Simulation summary

According to harmonic transition-state theory on RPBE//rev-vdW-DF2, the elementary step H2O(ads) + I(ads) → HI(ads) + OH(ads) on the Al-terminated (100) surface of NiAl (remark: a lower minimum lies just before the saddle; no saddle was found on the path) has a log₁₀(k_1/s⁻¹), forward step, per site with θ = 1 for each adsorbed reactant, T = 200 °C of 5.4, a log₁₀(k_1/s⁻¹), forward step, per site with θ = 1 for each adsorbed reactant, T = 300 °C of 6.8 and a log₁₀(k_1/s⁻¹), forward step, per site with θ = 1 for each adsorbed reactant, T = 400 °C of 7.9. According to RPBE//rev-vdW-DF2, Ir(100) with adsorbed CH2CH(O)CCH (remark: the same calculation in rev-vdW-DF2 missed its lab check) has a formation energy referenced to gas-phase CH4, H2O and H2 of 5.42 eV. According to PBEsol on rescaled r²SCAN geometries, an additional O atom in a-Mo36Si18N46 (single amorphous cell, rate-limiting saddle of the minimum-barrier percolation path, nearby Mo at 1.91, 1.98, 2.03 and 2.04 Å, without ZPE correction) (remark: not checked against measurements; the glass itself settled at a saddle, which makes this unsure; for H in metallic glasses such barriers are mostly above the measured ones; a learned potential made the glass) has a permeation activation energy (per atom, referenced to gas-phase triplet O2) of -0.19 eV. At the r²SCAN+rVV10 on rescaled rev-vdW-DF2 geometries level, the Mo/Si-terminated tetragonal MoSi2(110) surface with subsurface interstitial O (1.9 O nm⁻², minimum-energy site for 2.15 Å ≤ depth ≤ 4.3 Å) (remark: the same calculation in rev-vdW-DF2 missed its lab check on pure metals) shows an absorption energy (O referenced to gas-phase H2O − H2, negative = exothermic) of 3.13 eV and an E_rel with respect to O_ads of 4.17 eV. At the r²SCAN + transition-state theory level, H at an interstitial site in amorphous Sn-Zn oxide (Sn:Zn = 1:2 at. ratio) (sample-averaged value) (remark: a learned potential made the glass; the activation energy is too high, to judge by measurements on In-Ga-Zn oxides) shows a log10 D (cm²/s) at 100 °C, E_F at the CBM, with trapping in charge state -1 of -15.8, a log10 D (cm²/s) at 200 °C, E_F at the CBM, with trapping in charge state -1 of -12.8, a log10 D (cm²/s) at 300 °C, E_F at the CBM, with trapping in charge state -1 of -10.9 and a log10 D (cm²/s) at 400 °C, E_F at the CBM, with trapping in charge state -1 of -9.5. At the PBEsol on HSE06 geometries level, the point defect Ag_Si in zinc-blende SiGe in F-43m (an ordered alloy, charge -2, spin 1/2, about C1 symmetry, nucleus: Si with 4 Ge at 2.40 to 2.41 Å, 6.01 Å from the atom with the most spin) shows a spin-up minus spin-down electron count in the atom's Voronoi cell of 0.035 electrons. At the r²SCAN+rVV10 on rev-vdW-DF2 geometries level, an ordered monolayer of the alkene C12H7F17 (Si-H* + R-CH=CH2 → Si-CH2CH2R*, R = 1H,1H,2H,2H-perfluorodecyl) on Si(110):H (1 H per topmost Si) (packing density 3.19 molecules/nm², 2 per supercell) (remark: this kind of calculation missed its lab check; such changes were mostly too negative) shows a coating-induced vacuum level shift without band bending of 0.62 eV. According to HSE06, a H_i-Mg_Hf pair in HfZrO4 in Pc (polar orthorhombic phase, Hf and Zr in alternate (001) planes, charge 0, spin 1/2, about C1 symmetry, nucleus: Mg with 7 O at 2.06 to 2.36 Å and 1 H at 2.14 Å, part of the defect, 2.1 Å from the atom with the most spin) (remark: this charge is never the stable one; the isotropic part lacks core polarization) has a ²⁵Mg A-tensor eigenvalue closest to zero of 2.36 MHz, a magnesium-25 hyperfine interaction along the principal axis of second-strongest coupling of 3.09 MHz and a magnesium-25 hyperfine interaction along the principal axis of strongest coupling of 3.09 MHz. At the r2SCAN level, an In atom (bonded to 5 O; 3.42 Å from the defect) at interstitial H (charge +1; as a hydroxyl; nearest metals Ga at 2.3 Å, In at 2.4 Å, Ga at 2.6 Å, In at 3.0 Å and In at 3.4 Å) in amorphous oxide of In and Ga in the atomic ratio 2:1 (remark: not checked against measurements; a learned potential made the glass; without the cell's charged background, about 0.2 eV higher per unit of positive charge; with the core hole its sign may differ) shows an initial-state In 1s binding energy relative to the average for indium in the defect-free film of -0.20 eV and an initial-state contribution to the In 1s binding energy shift, referenced to the same atom with no defect present of -0.12 eV. According to r2SCAN, an In atom (bonded to 5 O at 2.05 to 2.24 Å) in amorphous In-Ga-Zn-O (In:Ga:Zn = 10:1:1) (sample 7, generated by quenching, no defect introduced) (remark: such values missed their lab check, which had only other elements; a learned potential made the glass) has a ¹¹⁵In NQCC (C_Q) of -141 MHz and a η_Q of 0.77. At the HSE06 level, a Si vacancy near the SiO2/4H-SiC(1-100) interface (in 4H-SiC, d = 2.8 Å from interface 1, site CN = 4 (C)) (remark: one site in one model; a metastable level; the defect moves or rebonds away from this site; this method missed its lab check; includes rebonding) shows a vertical 0-to--1 level measured from the valence band maximum of 4H-SiC of 3.14 eV, an energy gained by relaxing the defect in charge state -1 from the geometry of charge state 0 of 1.21 eV, a vertical -1-to-0 level measured from the valence band maximum of 4H-SiC of 1.03 eV, an energy gained by relaxing the defect in charge state 0 from the geometry of charge state -1 of 0.90 eV and an offset ΔQ of the potential energy minima in the configuration coordinate diagram, 0/-1 of 10.1 amu^½ Å. At the r²SCAN+rVV10 level, wurtzite GaN with Li on 12.5% of the cation sites and Ti on 25% of the cation sites (stress-free, one quasi-random Ga30Ti12Li6N48 cell, uniform polarization reversal through the layered hexagonal structure) (remark: not checked against measurements) shows a switching barrier E_b of 171.0 meV per formula unit, an energy difference between the reversed and initial states at fixed dopant positions of -5.1 meV per formula unit and a P_s = ΔP/2 along the c axis of 122.4 μC/cm2.